Computed values

When the etch step (*O)3ZrF + HCl(g) → (*O)2ZrClF···*OH (HCl adding across the Zr-O back bond; Zr in place of the reacting Si atom) on (101) surface of α-cristobalite SiO₂ with a single-silanol density of 4.9 nm⁻² (supercell cross-section 1.63 nm²) is calculated with r2SCAN+rVV10 (remark: not checked against measurements), the reaction energy ΔEr (product relative to isolated reactants) is -0.75 eV and the reaction energy E_rxn of product formation at the best site located, referenced to infinitely separated reactants is -1.03 eV. We ran HSE06 hybrid DFT on Cl on O's site in amorphous InGaZnO4 (at an O site originally bonded to Zn at 1.91 Å, In at 2.16 Å, In at 2.16 Å, In at 2.29 Å) (remark: a learned potential made the glass; not checked against measurements; one site in one model) and found that its (+1/-1) level's depth below the conduction band minimum is -0.88 eV.